First-principles data

| Compound | Symmetry | System | Method | Remark | Substitutional energy [eV] |
|---|---|---|---|---|---|
| Mg₃Nb₆O₁₁ | P-3m1 | Br on the O site (next to 1 Mg and 3 Nb), site fraction 1/22 | SevenNet-l3i5 (machine-learned potential) | - | 3.25 |
| Al₄Ca | I4/mmm | La on the Ca site, site fraction 1/9 | r²SCAN+SOC | - | -0.80 |
| Ba₂Sb₂Sr | P-3m1 | Bi on the Sb site, site fraction 1/12 | PET-MAD-S 1.6+D3(BJ) (machine-learned potential) | - | 0.35 |
| C15 Co₂Ti | - | Ag on the Ti site, site fraction 1/16 | r2SCAN meta-GGA | doubtful: it includes the strain energy of another functional's geometry | 1.66 |